First-principles data

## Cs$_{2}$Al$_{2}$P$_{2}$S (010) (space group C2/m), 9.9 Å thick layer
DFT-HSE06 results
γ$_{surf}$: 0.41 J/m²

## PdAuAgIn (100) (space group I$\bar{4}$m2), 4.2 Å thick layer
DFT-r2SCAN results
γ$_{surf}$: 1.01 J/m²

## YRuO4 (space group P21/c), (001) surface, 10.8 Å film
DFT-r2SCAN results
γ$_{surf}$: 1.19 J/m²

## BaSr (10$\bar{1}$0) (space group P$\bar{3}$m1), 3.7 Å thick layer
r²SCAN+SOC results
γ$_{surf}$: 0.38 J/m²

## Ca$_{2}$AgCu$_{2}$ (010) (space group C2/c), 5.6 Å thick layer
DFT-HSE06 results
remark: doubtful: it includes the strain energy of another functional's geometry
γ$_{surf}$: 0.76 J/m²

## Zr$_{3}$Ta$_{2}$C$_{5}$ (100) (space group C2/m), 18.7 Å thick layer
HSEsol results
remark: doubtful: it includes the strain energy of another functional's geometry
γ$_{surf}$: 4.64 J/m²

## TaSn (001) (space group P2$_{1}$3), 8.1 Å thick layer
optB88-vdW results
γ$_{surf}$: 1.22 J/m²

## orthorhombic silver indium selenide (010), 17.1 Å thick layer
PBEsol+D3 results
remark: doubtful: it includes the strain energy of another functional's geometry
γ$_{surf}$: 0.51 J/m²

## IrRhZnSn (110) (space group F$\bar{4}$3m), 8.8 Å thick layer
DFT-PBEsol results
γ$_{surf}$: 1.39 J/m²

## BaRu$_{2}$BP (100) (space group I4mm), 6.0 Å thick layer
DFT-HSE06 results
remark: doubtful: it includes the strain energy of another functional's geometry
γ$_{surf}$: 1.79 J/m²

## VRh$_{2}$Pt (100) (space group Ama2), 4.3 Å thick layer
MS1 results
remark: doubtful: it includes the strain energy of another functional's geometry
γ$_{surf}$: 2.33 J/m²

## TiCoNiZn (110) (space group F$\bar{4}$3m), 10.2 Å thick layer
DFT-r2SCAN results
γ$_{surf}$: 2.08 J/m²

## Ga$_{3}$Al$_{2}$P$_{4}$Sb (100) (space group Imm2), 7.9 Å thick layer
DFT-r2SCAN results
γ$_{surf}$: 0.80 J/m²

## M'-type gadolinium tantalate (010), 5.5 Å thick layer
DFT-PBEsol results
γ$_{surf}$: 0.67 J/m²

## Ba$_{2}$O (100) (space group P4/nmm), 7.6 Å thick layer
r²SCAN+SOC results
γ$_{surf}$: 0.32 J/m²

## hafnium nitride (11$\bar{2}$0) (space group P6$_{3}$/mmc), 7.9 Å thick layer
vdW-DF3-opt2 results
remark: doubtful: it includes the strain energy of another functional's geometry
γ$_{surf}$: 2.89 J/m²